First-principles data

[r²SCAN] (110)-oriented monoclinic Ge2Os surface in C2/m, No. 12: surface energy = 1.41 J/m²
[G₀W₀@r2SCAN] monoclinic Na2O4SiZn in Pc, No. 7: theoretical band gap by G0W0 = 6.51 eV
[r²SCAN] orthorhombic BaCsPS4 in Pnma, No. 62: bulk modulus = 22 GPa
[r2SCAN+rVV10] cubic NiO in Fm-3m, No. 225: density = 6.94 g/cm³, energy above competing phases = -63 meV/atom, cohesive energy = 5.09 eV/atom [experiment: density 6.69 g/cm³ (293 K), cohesive energy 4.8 eV per atom]